DFT results

| compound | space group | theory | fraction of the positive contribution to thermal expansion canceled by modes with negative Grüneisen parameters at 300 K (r2SCAN) [%] | min. directional CLTE (r2SCAN, 300 K) [10⁻⁶/K] | maximum coefficient of linear thermal expansion in any direction at 300 K (r2SCAN) [10⁻⁶/K] |
|---|---|---|---|---|---|
| Sr2ZnO2Cl2 | I4/mmm, tetragonal | r²SCAN | 0.0 | 14.5 | 29.3 |